F on O's site in amorphous InGaZnO4 of low density (4.75 g/cm³), mean over sites
functional: HSE06
remark: a learned potential made the glass; not checked against measurements; some of its traps are shallow in r2SCAN, and may ionise in a larger cell
(1+/1-) transition level below the conduction band: -0.28 eV

interstitial hydrogen in amorphous indium gallium oxide (In:Ga = 1:1), N = 180 atoms, sample 3
functional: DD-PBE0
remark: a learned potential made the glass; not checked against measurements
(+1/-1) transition level below the conduction band minimum (most stable site for each charge state, hydride only for charge -1): -0.68 eV
energy separation E_C − E_T for the +1/-1 transition between the lowest-energy sites of the two charge states: -0.32 eV

interstitial O₂ molecule in amorphous In-Ga-Zn oxide (In:Ga:Zn = 2:1:3), site bordering a void, molecular O₂ with S = 1 for q = 0, O–Zn bond length 2.15 Å, other O without metal bonds
functional: r2SCAN
remark: a learned potential made the glass; not checked against measurements, and a related check on crystals missed; one site in one model
(0/1-) acceptor level below the conduction band: 0.33 eV

V_O filled by two H in amorphous In-Ga-Zn-O, In:Ga:Zn = 1:1:2, per-site values, averaged
functional: HSE06 (relaxed in HSE06)
remark: a learned potential made the glass; not checked against measurements; the RPA puts such levels lower in energy
(2+/0) transition level below the conduction band: -0.33 eV
thermodynamic transition level ε(+2/0) measured downwards from the CBM, after any downhill hop in each charge state: -0.24 eV

F occupying the oxygen site in amorphous 5:1:6 In-Ga-Zn oxide, nearest neighbors of the original O atom: Zn (1.97 Å), In (2.05 Å), In (2.12 Å), Zn (2.33 Å)
functional: HSE06
remark: a learned potential made the glass; not checked against measurements; one site in one model; includes a lasting rearrangement of the glass
(1+/1-) transition level below the conduction band: -1.30 eV

interstitial H in amorphous In-Ga-Zn oxide (In:Ga:Zn = 3:2:1), 174-atom sample no. 6
functional: r2SCAN
remark: a learned potential made the glass; not checked against measurements; the RPA puts such levels lower in energy; the trap may ionise in a larger cell
energy separation E_C − E_T for the +1/-1 transition between the lowest-energy sites of the two charge states: -0.81 eV

interstitial hydrogen in amorphous gallium zinc oxide (Ga:Zn = 1:5), N = 150 atoms, sample 1
functional: DD-PBE0
remark: a learned potential made the glass; not checked against measurements
(+1/-1) transition level below the conduction band minimum (most stable site for each charge state, hydride only for charge -1): -0.01 eV
energy separation E_C − E_T for the +1/-1 transition between the lowest-energy sites of the two charge states: 0.08 eV

self-trapped-hole peroxide state (q = +2) in a-In-Ga-Zn-O with In:Ga:Zn = 1:2:1, on atoms within a few Å of an O site at the VBM, initially bonded to Ga (1.78 Å), Zn (1.96 Å) and In (2.02 Å)
functional: HSE06
remark: a learned potential made the glass; not checked against measurements, and a related check on crystals missed; a single hole may be bound too weakly; one site in one model; includes a lasting rearrangement of the glass
(2+/1+) double donor level below the conduction band: 1.35 eV
(2+/1+) double donor level above the valence band: 1.40 eV